Calculated properties

At the r²SCAN level, Na substituting for Ca paired with the F self-interstitial (Na_Ca–Fᵢ) in cubic calcium fluoride in #225 (lowest-energy configuration for each charge state) (remark: not checked against measurements) shows a relaxation volume (charge 0) of 12.2 Å³, a slope of the formation energy with tensile biaxial strain in the (001) plane (charge 0, minimum over orientations) of -98 meV/%, a slope of the formation energy with tensile biaxial strain in the (001) plane (charge 0, maximum over orientations) of -96 meV/%, a slope of the formation energy with tensile strain under uniaxial stress along [110] (charge 0, minimum over orientations) of -28 meV/% and a slope of the formation energy with tensile strain under uniaxial stress along [110] (charge 0, maximum over orientations) of -24 meV/%.
According to HSE06, Se substituting for N (Se_N) in beta-silicon nitride (charge -2, spin 1/2, on the N site with 3 Si at a mean 1.74 Å, about C1 symmetry, nucleus: Si with 3 N at 1.78 to 1.81 Å and 1 Se at 2.33 Å, with the most spin) (remark: this charge is never the stable one) has a net spin on the atom (in its Voronoi cell) of 0.348 electrons, a net s spin on the atom (in its PAW sphere) of 0.049 electrons, a net p spin on the atom (in its PAW sphere) of 0.094 electrons and a net d spin on the atom (in its PAW sphere) of 0.019 electrons.
According to HSE06 on r2SCAN geometries, an In atom (bonded to 6 O; 3.79 Å from the defect) at interstitial H (charge -1; as a hydroxyl; nearest metals In at 2.6 Å, Zn at 2.7 Å, In at 2.7 Å, Zn at 2.9 Å and Zn at 2.9 Å) in amorphous In-Zn oxide (In:Zn = 1:3) (remark: such values missed their lab check, which had only other elements; a learned potential made the glass; it may ionize in a larger cell; metals trap two of the electrons, and in HSE06 such forms are almost never as stable as charge +1; includes a lasting rearrangement of the glass) has a quadrupole coupling C_Q of ¹¹⁵In of 249 MHz.
According to r²SCAN, an O atom (bonded to 2 In and 2 Zn; 2.50 Å from the defect) at an O vacancy holding two H (charge +2; as one H on metal and a hydroxyl; the missing O was bonded to 4 In; nearest metals In at 2.2 Å, In at 2.2 Å, In at 2.5 Å, Zn at 3.0 Å and In at 3.1 Å) in a-InGaZnO (In:Ga:Zn = 2:1:3) (remark: such values missed their lab check; a learned potential made the glass; includes a lasting rearrangement of the glass) has a quadrupole coupling C_Q of ¹⁷O of -2.16 MHz and a field-gradient asymmetry η of 0.60.
According to HSE06 at r2SCAN's lattice, Si substituting for Ga paired with a Ga vacancy (Si_Ga–V_Ga) in gallium nitride (q = 0, point group C1) (remark: the ground state's spin is unsure) has a bond length Si-N (the shortest at the defect) of 1.697 Å.
According to r2SCAN-D4//ωB97X-D3(BJ), the gas-phase dissociative electron attachment e⁻ + VO(OEt)3 → VO(OEt)2⁻ + OEt (remark: not checked against measurements; a structure keeps a stray imaginary mode) has a thermochemical threshold energy at 0 K of 2.85 eV.
At the DD-PBE0 on HSE06 geometries level, Fe substituting for Hf (Fe_Hf) in tetragonal hafnium silicate in #141 (charge -2, spin 2, about D2d symmetry, nucleus: O with 1 Si at 1.60 Å, 1 Hf at 2.15 Å and 1 Fe at 2.16 Å, 2.16 Å from the atom with the most spin, mean of 4 alike) (remark: the sign means little, as η is near 1) shows a quadrupole coupling eQVzz/h of ¹⁷O of -2.72 MHz.
At the HSE06 + one-dimensional multiphonon theory level, Cd substituting for Sn (Cd_Sn) in tetragonal rutile tin dioxide (net magnetization 2 μB (q = 0), 1 μB (q = -1)) (remark: the carrier changes its orbital on the way; from an extrapolated curve; other routes probably dominate; such values missed their lab check badly, and real capture can be far faster) shows a direct multiphonon capture cross-section at 300 K (electron capture at charge 0) of 1.1e-21 cm², a direct multiphonon capture cross-section at 150 K (electron capture at charge 0) of 3e-22 cm², a direct multiphonon capture cross-section at 450 K (electron capture at charge 0) of 5.7e-21 cm², a direct multiphonon capture coefficient at 300 K (electron capture at charge 0) of 2.6e-14 cm³/s and an activation energy of the capture cross-section near 300 K (electron capture at charge 0) of 0.09 eV.
At the RPBE level, Sb on Ge's site next to Si on Ge's site in diamond-cubic Ge in Fd-3m (at the measured lattice, charge +1, C3v symmetry) shows a mean distance from Si to 3 Ge neighbours (for the defect's Si, 64-site cell, one k-point) of 2.395 Å.
According to harmonic transition-state theory on optB88-vdW//rev-vdW-DF2, the surface dissociation step Hf(NH₃)F* + * → Hf(NH₂)F* + H* on Hf/N-terminated HfN(100) (remark: the same calculation in rev-vdW-DF2 missed its lab check on barriers; the barrier may be too low, as DFT didn't follow the whole path) has a log10 of the forward rate constant in s⁻¹ (200 °C) of 11.9, a log10 of the forward rate constant in s⁻¹ (300 °C) of 12.0, a log10 of the forward rate constant in s⁻¹ (400 °C) of 12.1 and a log10 of the backward rate constant in s⁻¹ (300 °C, per site at unit coverages) of -5.1.
At the r2SCAN-D4/SMD//B3LYP-D4 level, the attack of F⁻(aq) that cleaves the In–O linkage in In(OH)₂(H₂O)–OSi(OH)₃ (a molecular model of indium silicate) (3 additional explicit waters, etchant concentration 1 mol/L, via initial coordination of the entering group to the metal) (remark: this method missed its lab check; the metal has fewer neighbors than in many solids, so may react far more easily than its film; the metal may hold too few waters; ωB97M-V's barriers on metals are below measured ones; forms with a further bridge, which can be much lower, were left out) shows a Gibbs energy barrier at 25 °C (largest rise from the reactants or any minimum reached first) of 23.0 kJ/mol and a log10 of the Eyring rate per bond in s⁻¹ (25 °C, 1 mol/L of etchant) of 8.8.
At the HSE06 level, Zr substituting for Hf paired with Zr substituting for Hf (Zr_Hf–Zr_Hf) in ferroelectric orthorhombic hafnia (charge -1, spin 1/2, about C1 symmetry, nucleus: Hf with 7 O at 2.04 to 2.27 Å, 3.52 Å from the atom with the most spin) (remark: hardly checked against measurements for such a metal; the electron may be partly the host's own; the isotropic part lacks core polarization) shows a principal ¹⁷⁷Hf hyperfine value (smallest in size) of 11.0 MHz, a principal ¹⁷⁷Hf hyperfine value (middle in size) of 11.4 MHz and a principal ¹⁷⁷Hf hyperfine value (largest in size) of 12.2 MHz.
At the optB88-vdW//rev-vdW-DF2 level, atomic H adsorbed on Ru(0001) precovered with 1.3 cod per nm² (1.59 nm² cell, cod: 1,5-cyclooctadiene) (remark: the same calculation in rev-vdW-DF2 missed its lab check on clean surfaces) shows a formation energy (against H2(g)) of -0.55 eV.
According to rev-vdW-DF2 with spin-orbit coupling, Te-In-In-Se-Se-In-In-Te (bottom to top) In₂SeTe bilayer of GaSe-type layers in AbbA BccB stacking (stacking sequence read from the bottom up, capital letters denote anions) (remark: not checked against measurements) has a mean electrostatic potential at the upper layer's atoms minus the lower's of 18.0 mV.
At the r²SCAN level, cubic rocksalt (B1) ZnO doped with scandium on 8.33% of the cation sites, charge-balanced by vacancies on 4.17% of the cation sites (relaxed lattice parameters and positions (zero stress), one Zn₄₂Sc₄O₄₈ SQS, no configurational averaging) shows a lattice constant a of 4.281 Å.
According to transition-state theory on r2SCAN+rVV10 with PBEsol's prefactor, a single niobium atom on the (211) face of tungsten (remark: this method missed its lab check on barriers; the program warned about an electronic state; the slab's magnetism may be an artefact; the prefactor is assumed, and may be tenfold off) has a rate per path of exchange with a surface atom (25 °C) of 8e-24 s⁻¹, a rate per path of exchange with a surface atom (100 °C) of 1.1e-16 s⁻¹, a rate per path of exchange with a surface atom (250 °C) of 1.5e-08 s⁻¹ and a rate per path of exchange with a surface atom (400 °C) of 0.00049 s⁻¹.
At the CCSD(T)//ωB97X-D3(BJ) level, gas-phase ligand exchange between SiH₃OCH₃ and AlH₃ to form SiH₄ and AlH₂(CH₃O) (remark: not checked against measurements) shows an activation enthalpy at 298 K (from separated reactants, singlet path) of -44.7 kJ/mol.
At the PBEsol on HSE06 geometries level, an In antisite on the P site (In_P) in indium phosphide (charge -1, spin 1/2, about Cs symmetry, nucleus: In with 3 P at 2.56 to 2.61 Å and 1 In at 2.65 Å, 2.65 Å from the atom with the most spin, mean of 2 alike) (remark: the isotropic part lacks core polarization) shows an isotropic ¹¹⁵In hyperfine coupling a of 128 MHz and an axial ¹¹⁵In hyperfine coupling b (A∥ = a + 2b) of 16.1 MHz.
At the transition-state theory on r2SCAN on r2SCAN+rVV10 geometries level, one He atom in amorphous phase of CaMgSi₂O₆ (remark: not checked against measurements; a learned potential made the glass; uncertain by an order of magnitude or more; a real film may be far more permeable; in some cells what the saddle joins is unconfirmed, or the barrier is only a lower bound for its path) shows a log10 of the permeability in mol/(m s Pa) (dilute gas, 25 °C, median over 5 cells) of -29.2, a log10 of the permeability in mol/(m s Pa) (dilute gas, 200 °C, median over 5 cells) of -23.2, a log10 of the permeability in mol/(m s Pa) (dilute gas, 400 °C, median over 5 cells) of -20.2 and a log10 of the permeability in mol/(m s Pa) (dilute gas, 900 °C, median over 5 cells) of -17.3.
At the HSE06 level, Cl substituting for C paired with N substituting for C (Cl_C–N_C) in 4H-silicon carbide (lowest-energy configuration for each charge state) (remark: not checked against measurements) shows a transition level above the valence band top at a hydrostatic volume change of -1.5% (+1/0) of 2.572 eV, a transition level above the valence band top at a hydrostatic volume change of +1.5% (+1/0) of 2.530 eV, a transition level above the valence band top at -2% biaxial strain in the (001) plane (+1/0) of 2.530 eV, a transition level above the valence band top at +2% biaxial strain in the (001) plane (+1/0) of 2.371 eV, a transition level above the valence band top at -1% strain under uniaxial stress along [100] in the most favourable orientation (+1/0) of 2.505 eV and a transition level above the valence band top at +1% strain under uniaxial stress along [100] in the most favourable orientation (+1/0) of 2.514 eV.
According to harmonic transition-state theory on optB88-vdW//rev-vdW-DF2, the reaction CHCHCHCHCH* → CHCHCHCH* + CH* on Al-terminated Ni2Al3(10-11) (remark: the same calculation in rev-vdW-DF2 missed its lab check on barriers) has a log10 of the forward rate constant in s⁻¹ (200 °C) of 4.6, a log10 of the forward rate constant in s⁻¹ (300 °C) of 6.1, a log10 of the forward rate constant in s⁻¹ (400 °C) of 7.3 and a log10 of the backward rate constant in s⁻¹ (300 °C, per site at unit coverages) of -0.4.
According to rev-vdW-DF2, the reaction Rh(MeCp)(chd)* + O* → Rh(MeCp)* + cyclo[CH(O)CH2CH2CHCHCH]* on Rh(111) (chd: 1,3-cyclohexadiene) (remark: this method puts whole depositions too far uphill) has a reaction energy (each species adsorbed separately) of -1.68 eV.
At the r²SCAN level, an In atom (neighbours O at 2.07, 2.19, 2.24, 2.29, 2.48 and 2.63 Å; H at 1.91 Å; nearest metal Ga at 3.20 Å; 1.91 Å from the defect) at an O vacancy holding one H (charge +1; as H on metal; the missing O was bonded to 3 In and 1 Ga; nearest metals In at 2.3 Å, In at 2.4 Å, Ga at 2.4 Å, In at 2.5 Å and Ga at 2.8 Å) in a-InGaZnO (In:Ga:Zn = 2:3:1) (remark: not checked against measurements; a learned potential made the glass; without the cell's charged background, about 0.2 eV higher per unit of positive charge; with the core hole its sign may differ) shows an initial-state In 1s binding-energy shift (relative to its element's mean in the defect-free film) of 0.26 eV and an initial-state In 1s binding-energy shift (relative to the same atom without the defect) of 0.14 eV.
At the PBE0-D3(BJ)/SMD//B3LYP-D4 level, Si–Si bond oxidation in Si(SiH₃)(OH)₂-SiH₃ (Si cluster model) by aqueous ClO⁻ (etchant conc. 1 M, single-step oxidation, 3 added explicit H₂O) (remark: this method missed its lab check) shows a Gibbs energy of the reactant complex relative to the separated reactants (25 °C) of 4.6 kJ/mol, a Gibbs energy of the transition state relative to the separated reactants (2 Si-O bonds form, Si-Si breaks and O-Cl breaks, 25 °C) of 45.9 kJ/mol and a Gibbs energy of the product complex relative to the separated reactants (25 °C) of -495.1 kJ/mol.
According to r2SCAN+rVV10 on rev-vdW-DF2 geometries, an ordered monolayer of the amine C18H39N (R-NH2 → RNH2*, R = octadecyl) on bare rutile GeO2(110) (3.74 molecules per nm², 2 per cell) (remark: not checked against measurements; sensitive to the slab's thickness) has a reaction energy per molecule (from the uncoated surface and the gas, negative if favourable) of -3.18 eV.
At the r²SCAN level, Co migration by the interstitial mechanism in W2N in I41/amd shows a Bader charge of Co (in the lowest state) of -0.89 e, a magnetic moment of Co (in the lowest state) of 0 μB, a relaxation volume (in the lowest state) of 14.6 Å³ and a shortest Co-W distance (in the lowest state) of 2.16 Å.
According to PBEsol, Ta substituting for Cu at the Σ5 (310)[001] symmetric tilt grain boundary in fcc Cu (one Ta atom per 0.20 nm² of boundary, pulled along its normal at 0 K with the lateral lattice held, 40-site bicrystal 3.6 Å across at its narrowest with boundaries 12 Å apart) (remark: not checked against measurements; usually a few % past an instability) has an ideal tensile strength (the highest normal stress) of 23.4 GPa.
At the G0W0@ωB97X-D3(BJ)//ωB97X-D3(BJ) level, gaseous AsMe2Ph (name: dimethyl(phenyl)arsine) shows a binding energy of occupied level 7 (counted from the highest, with levels of like energy grouped) of 13.3 eV, a binding energy of occupied level 8 (counted from the highest, with levels of like energy grouped) of 13.9 eV, a binding energy of occupied level 9 (counted from the highest, with levels of like energy grouped) of 14.4 eV, a binding energy of occupied level 10 (counted from the highest, with levels of like energy grouped) of 14.6 eV, a binding energy of occupied level 11 (counted from the highest, with levels of like energy grouped) of 15.2 eV and a binding energy of occupied level 12 (counted from the highest, with levels of like energy grouped) of 16.8 eV.
According to RPBE//r2SCAN+rVV10, the ligand transfer F* + HCOOH → HCOO* + HF, which hands HCOO to a top Mg atom (originally bonded to 5 F) on (110) facet of MgF₂ (in-plane supercell area: 1.58 nm2) (remark: r2SCAN+rVV10 missed its lab check on barriers; a lower path may exist) has an activation barrier (from the adsorbed state) of 1.42 eV, a transition-state energy (relative to the separated reactants) of 0.54 eV, a reverse barrier (from the adsorbed products) of 1.17 eV and an overall barrier (largest rise from any state to a later one, desorption included) of 1.42 eV.
According to LAK on r2SCAN geometries, α-Ga2O3 (R-3c) with Sb on 6.25% of the Ga sites (2.6×10²¹ cm⁻³) (periodic array of neutral dopants, at the undoped r2SCAN lattice, no spin-orbit coupling) (remark: not checked against measurements) has a calculated mean energy of the impurity band in the gap (above the valence band edge) of 2.83 eV, a calculated bottom of the impurity band in the gap (above the valence band edge) of 2.39 eV, a calculated top of the impurity band in the gap (above the valence band edge) of 2.91 eV, a filling of the impurity band in the gap of 100 %, a share on Sb of the impurity band in the gap of 36 % and a share on Sb's neighbors of the impurity band in the gap of 52 %.
According to optB86b-vdW, a 3-layer GaS stack in AbbA BccB AbbA stacking order (stacking sequence read from the bottom up, capital letters denote anions) (remark: not checked against measurements; this method probably binds layers somewhat too strongly) has an interlayer binding energy (per interface) of 19.22 meV/Å².
According to transition-state theory on RPBE//r2SCAN+rVV10, the etch step *TaF2 + *F → TaF3(g) (the Ta is an adatom, and takes F from the terrace) on (110) surface of tantalum carrying 3.3 F per nm² on the terrace (in-plane supercell area: 1.23 nm2) (remark: not checked against measurements; the products lie above the transition state) has a log10 of the rate constant of crossing the barrier in s⁻¹ (25 °C) of -5.1, a log10 of the rate constant of crossing the barrier in s⁻¹ (250 °C) of 2.5 and a log10 of the rate constant of crossing the barrier in s⁻¹ (600 °C) of 6.6.